HSE06 + spin-orbit coupling run on rhombohedral Ca1 F6 Sn1 [R-3], electron transport finished: Seebeck coefficient (1e+18 cm⁻³ doping, 900 K) = -593 uV/K, Seebeck coefficient (1e+19 cm⁻³ doping, 900 K) = -396 uV/K, Seebeck coefficient (1e+20 cm⁻³ doping, 900 K) = -206 uV/K, Seebeck coefficient (1e+21 cm⁻³ doping, 900 K) = -65 uV/K
HSE06 + spin-orbit coupling run on hexagonal Mo1 N2 Zn1 [P6_3mc], hole carriers finished: Seebeck coefficient (1e+18 cm⁻³ doping, 900 K) = -50 uV/K, Seebeck coefficient (1e+19 cm⁻³ doping, 900 K) = 248 uV/K, Seebeck coefficient (1e+20 cm⁻³ doping, 900 K) = 181 uV/K
r²SCAN + spin-orbit coupling run on Zn2SeS [P-4m2], electrons finished: Seebeck coefficient (1e+18 cm⁻³ doping, 900 K) = -411 uV/K, Seebeck coefficient (1e+19 cm⁻³ doping, 900 K) = -221 uV/K, Seebeck coefficient (1e+20 cm⁻³ doping, 900 K) = -79 uV/K
r²SCAN + spin-orbit coupling run on Cd2SiO4 [Fddd], electrons finished: Seebeck coefficient (1e+18 cm⁻³ doping, 900 K) = -490 uV/K, Seebeck coefficient (1e+19 cm⁻³ doping, 900 K) = -295 uV/K, Seebeck coefficient (1e+20 cm⁻³ doping, 900 K) = -123 uV/K
r²SCAN + spin-orbit coupling run on tetragonal Al1 Au1 Se2 [P4_2/m], hole carriers finished: Seebeck coefficient (1e+18 cm⁻³ doping, 900 K) = 681 uV/K, Seebeck coefficient (1e+19 cm⁻³ doping, 900 K) = 483 uV/K, Seebeck coefficient (1e+20 cm⁻³ doping, 900 K) = 288 uV/K, Seebeck coefficient (1e+21 cm⁻³ doping, 900 K) = 118 uV/K
r²SCAN + spin-orbit coupling run on hexagonal SiP2O7 (silicon pyrophosphate) [P6_3/m], electron transport finished: Seebeck coefficient (1e+18 cm⁻³ doping, 900 K) = -554 uV/K, Seebeck coefficient (1e+19 cm⁻³ doping, 900 K) = -358 uV/K, Seebeck coefficient (1e+20 cm⁻³ doping, 900 K) = -174 uV/K
r²SCAN + spin-orbit coupling run on monoclinic As2 Ba2 Ge1 [P2_1/c], hole carriers (remark: The undoped crystal's own electrons and holes change the coefficient by 10 μV/K or more up to 10¹⁸ per cm³ at 600 K and up to 10¹⁹ at 900 K, and the second set's often at heavier doping and lower temperature too. Those values, of which some even have their sign reversed, hang on the gap, and on giving electrons and holes the same relaxation time. r2SCAN usually makes a gap too narrow. HSE06 gives these bands a gap of 0.91 eV) finished: Seebeck coefficient (1e+18 cm⁻³ doping, 900 K) = -124 uV/K, Seebeck coefficient (1e+19 cm⁻³ doping, 900 K) = 302 uV/K, Seebeck coefficient (1e+20 cm⁻³ doping, 900 K) = 277 uV/K, Seebeck coefficient (1e+21 cm⁻³ doping, 900 K) = 110 uV/K
r²SCAN + spin-orbit coupling run on cubic SrY2O4 (strontium yttrium oxide) [Fd-3m], electron transport finished: Seebeck coefficient (1e+18 cm⁻³ doping, 900 K) = -554 uV/K, Seebeck coefficient (1e+19 cm⁻³ doping, 900 K) = -359 uV/K, Seebeck coefficient (1e+20 cm⁻³ doping, 900 K) = -183 uV/K, Seebeck coefficient (1e+21 cm⁻³ doping, 900 K) = -97 uV/K